DFT results

compound, space group, system, method, "m*_DOS (electrons, G0W0) [m_0]"
Na6LiSc14As7S14, R-3, "start: r²SCAN, carriers: electrons", "G0W0@r2SCAN, with spin-orbit coupling where it matters, at 300 K", 1.74
YTlS4, I4/mcm, -, "G0W0@r2SCAN, with spin-orbit coupling where it matters, at 300 K", 2.19
AuBiPb3S5, Cm, "start: r²SCAN, carriers: electrons", "G0W0@r2SCAN, with spin-orbit coupling where it matters, at 300 K", 0.41
ZnRb4P2, R-3m, -, "G0W0@r2SCAN, with spin-orbit coupling where it matters, at 300 K", 0.29
ordered W0.75Mo0.25Te2, P6_3/mmc, "start: r²SCAN, carriers: electrons", "G0W0@r2SCAN, with spin-orbit coupling where it matters, at 300 K", 1.73
ordered Sb2Te0.5S2.5, Pmn2_1, "start: r²SCAN, carriers: electrons", "G0W0@r2SCAN, with spin-orbit coupling where it matters, at 300 K", 1.32
NbBiRb2O6, Fm-3m, -, "G0W0@r2SCAN, with spin-orbit coupling where it matters, at 300 K", 0.54